Simulation summary

When a vacancy–W defect pair (V_O–W_Hf) in baddeleyite-type hafnium oxide (3-fold Hf-coordinated O site, mean distance 2.08 Å, total magnetic moment 3 μB for q = -1 and 2 μB for q = -2) is calculated with r2SCAN (remark: the spin is unsure; the carrier changes its orbital on the way; from an extrapolated curve; such barriers missed their lab check, and real ones can be far lower), the classical capture barrier from the configuration-coordinate curves (electron capture at charge -1) is 0.03 eV.
We ran HSE06 on Be on Ga's site next to Ca on Ga's site in wurtzite GaN (P63mc) (net spin 1 μB at charge -1 and 0 μB at charge -2) (remark: the pair isn't bound at some charges; from an extrapolated curve; such barriers missed their lab check, and real ones can be far lower) and found that its classical capture barrier from the configuration-coordinate curves (hole capture at charge -2) is 0.30 eV.